Simulation summary

1. amorphous InGaZnO4 of low density (5.24 g/cm³), Ga atom (bonded to 4 O at 1.84 to 1.92 Å), defect-free, quenched sample 6: LAK on r²SCAN geometries (remark: such values missed their lab check; a learned potential made the glass) ⁷¹Ga quadrupole coupling constant (C_Q) 15.5 MHz
2. amorphous Ga-Zn oxide (Ga:Zn = 1:1), Ga atom (bonded to 4 O; 3.70 Å from the defect) at interstitial H (charge -1; as a hydroxyl; nearest metals Ga at 2.3 Å, Zn at 2.5 Å, Zn at 2.8 Å, Zn at 2.9 Å and Zn at 3.0 Å): r2SCAN (remark: such values missed their lab check; a learned potential made the glass; metals trap two of the electrons, and in HSE06 such forms are almost never as stable as charge +1; includes a lasting rearrangement of the glass; the sign means little, as η is near 1) ⁷¹Ga quadrupole coupling constant (C_Q) 19.9 MHz, asymmetry ηQ of the quadrupole coupling tensor 0.98